Compound & Symmetry & Functional & Atomic volume [Å3/atom] \\
\hline
TiWO5 & P2_1/c, no. 14 & DFT-r2SCAN & 11 \\
BeB23As23Te & P3m1, no. 156 & r²SCAN+rVV10 & 14 \\
TeSe2 & C2/m, no. 12 & r²SCAN+rVV10 & 28 \\
Ga2AlO4 & Imma, no. 74 & DFT-r2SCAN & 10 \\